Calculated properties

uncovered (111) face of iridium, surface Ir atom (bonded to 9 Ir, and to Cl of the adsorbate; level with the adsorbate-free surface's top heavy atom; one of 3 alike) beside reacted ClF3 (split into Cl (on Ir) and 3 × F (on Ir)), adsorbed at an areal density of 0.98/nm² by r²SCAN+rVV10 (remark: other products may be lower) => shortest Ir-Ir bond distance 2.63 Å, maximum Ir–Ir bond length 2.81 Å, Ir(surface)-Cl(adsorbate) bond distance 2.45 Å
carbon-depositing step CCHCC* → CHCC* + C* on the (0001) face of ruthenium by harmonic transition-state theory on r²SCAN+rVV10//rev-vdW-DF2 (remark: the same calculation in rev-vdW-DF2 missed its lab check on barriers) => log10(k_1/s⁻¹), forward step, T = 200 °C 1.7, log10(k_1/s⁻¹), forward step, T = 300 °C 3.7, log10(k_1/s⁻¹), forward step, T = 400 °C 5.1, log10 of the reverse rate constant in s⁻¹ at 300 °C, per site at unit coverages 1.2
isolated neutral Ne–Au atom pair, lowest state found, E(AB) − E(A) − E(B) by scalar-relativistic Hartree-Fock (remark: not checked against measurements) => pair potential V(r) at r = 0.6 Å 660.9 eV, pair potential V(r) at r = 0.7 Å 387.0 eV, pair potential V(r) at r = 0.8 Å 237.4 eV, pair potential V(r) at r = 0.9 Å 148.9 eV, pair potential V(r) at r = 1 Å 94.72 eV, pair potential V(r) at r = 1.1 Å 60.94 eV
the reaction (Cp)* → cyclo[CCHCHCHCH]* + H* on Si-terminated Mo3Si(110) by RPBE//rev-vdW-DF2 (remark: not checked against measurements) => energy change of the surface reaction, each species adsorbed on its own 0.26 eV